Compound & Symmetry & System & Functional & Remark & Result \\
\hline
H_i in a-Ga-Zn-O (Ga:Zn = 1:2) & - & q = +1, hydroxyl site: O coordinated by Zn (2.04 Å), Zn (2.05 Å), Zn (2.12 Å), next O 1.89 Å away from H & r²SCAN & a learned potential made the glass; this method's wavenumbers just missed their lab check & ω(O-H), harmonic stretch 3449 cm^-1; O–H bond distance 0.979 Å; H Bader charge 0.58 e \\
gas-phase dissociation ZrF4(AsH3)⁺ (in loosely held pieces) → ZrF3(AsH3) + F⁺ & - & - & ωB97M-V//ωB97X-D3(BJ) & not checked against measurements & E_diss at 0 K 14.62 eV \\
unmodified copper (111) & - & ordered monolayer of the amine C6H7N (R-NH2 → RNH2*, R = phenyl), surface density 4.55 molecules per nm², 2 in each cell & rev-vdW-DF2 & not checked against measurements & work function of the bare surface 5.06 eV \\
hexagonal Ru & P6₃/mmc & 1/3[11̄00](0001) slip, εzz = +3% (z ∥ plane normal), enthalpy at the corresponding fixed σzz & r²SCAN & not checked against measurements & γus (normal relaxation only) 802 mJ/m²; fraction of the full slip at which the generalized stacking fault energy peaks, relaxed only along the normal 0.55; τ_max (relaxed only along the normal) 15.55 GPa; GSFE at full slip (normal relaxation only) 521 mJ/m² \\
a-InGaZnO₄ (low density, 5.24 g/cc) & - & O vacancy (charge +1; the missing O was bonded to 1 In, 1 Ga and 1 Zn; nearest metals Ga at 1.5 Å, Zn at 2.0 Å, In at 2.4 Å, Zn at 3.0 Å and In at 3.6 Å) & HSE06 & not checked against measurements; a learned potential made the glass & energy above the average of the two neighbouring charge states (positive values indicate a form that is never stable) 0.35 eV \\
adsorption of HfCl₄ on bare hexagonal La₂O₃(0001) & - & undissociated, 0.83 molecules/nm² & HSE06-D3//r2SCAN+rVV10 & not checked against measurements & ΔE_ads (negative means binding) -3.36 eV \\
dehydrated amorphous SiO₂ surface exposing strained silicon atoms and bearing 1.4 free OH groups per square nanometer & - & surface Si atom (bonded to 3 O, and to O of the adsorbate; 3.1 Å below the adsorbate-free surface's top heavy atom) beside reacted MeCHO (inserted into a surface Si-O bond), adsorbate coverage of 0.69 per nm² & r2SCAN ΔSCF on r2SCAN+rVV10 geometries & its lab check passed, but had no case like this; one small patch, and a learned potential made the glass; the surface is metastable, as it has a lower form; other products may be lower & Si 2p3/2 BE (vs. E_vac of the adsorbate-free surface, one-point calibration to experiment) 108.69 eV; EB(Si 2p3/2) − EB(substrate Si 2p3/2) -0.12 eV; initial-state Si 2p3/2 chemical shift referenced to the substrate signal -0.15 eV; screening component of the substrate-referenced silicon 2p3/2 binding-energy shift 0.03 eV \\
aqueous-phase complex formation equilibrium [Mn(H₂O)₆]³⁺ + HO₂⁻ ⇄ [Mn(HO₂)(H₂O)₅]²⁺ + H₂O & - & ligand, in any protonation state: peroxide & PBE0-D3(BJ)/SMD//B3LYP-D4 with no outer waters & the same calculation in ωB97M-V/SMD missed its lab check; the method's mean absolute error on like measurements is 8.8 log units; spin-contaminated & log10 K_assoc at T = 25 °C 34.8 \\
gaseous WF5 & - & - & PBE0-D3(BJ) & - & smallest W-F interatomic distance, central atom to ligand 1.805 Å; longest W–F coordination distance at the W center 1.882 Å; IAO atomic charge at the W center 2.25 e; Bader charge of the central W atom 3.08 e \\
NH₃ on a 2×2 InP(100) surface terminated in P dimers, one H per dimer & - & undissociated, 0.72 molecules/nm² & rev-vdW-DF2//r2SCAN+rVV10 & not checked against measurements & ΔE_ads (negative means binding) -0.41 eV \\
amorphous multicomponent oxide with In, Ga and Zn cations in a mole ratio of 3:1:2 & - & O atom (bonded to 3 In and 1 Zn; 2.80 Å from the defect) at an O vacancy holding one H (charge +1; as H on metal; the missing O was bonded to 1 In and 3 Zn; nearest metals Zn at 2.0 Å, In at 2.1 Å, Zn at 2.4 Å, Zn at 2.5 Å and Zn at 3.4 Å) & LAK on r2SCAN geometries & such values missed their lab check; a learned potential made the glass & ¹⁷O quadrupolar coupling constant C_Q -2.82 MHz \\
gaseous Mo(CO)(N2)⁻ & - & quartet, anion of: carbonyl(dinitrogen)molybdenum & B2GP-PLYP-D3(BJ)//ωB97X-D3(BJ) & the doublet is spin-contaminated, so the true gap may differ much; a ground state's spin is unsure & doublet-state electronic energy with respect to the quartet state -0.51 eV \\